Calculated properties

formula & case & method & remark & result \\
\hline
SiH3Cl adsorbed on hydroxylated α-Al2O3(0001), with 15.3 bridging OH per nm² & coverage 0.73 per nm², intact & r²SCAN+rVV10 & - & shortest non-bonded adsorbate Si to surface O distance 2.59 Å; largest Δd(Si-Cl) on adsorption 0.035 Å; largest Δd(Si-H) on adsorption -0.005 Å \\
SiF4 adsorbed on W(110), with half a layer of O in threefold hollows (2×1) & coverage 0.88 per nm², intact & r²SCAN+rVV10 & - & shortest non-bonded adsorbate Si to surface O distance 2.88 Å; largest Δd(Si-F) on adsorption 0.007 Å \\
trisilylamine adsorbed on TiN(111), with a full layer of O in the places of the next N & coverage 1.08 per nm², intact & r²SCAN+rVV10 & an idealized termination & shortest non-bonded adsorbate Si to surface O distance 3.16 Å \\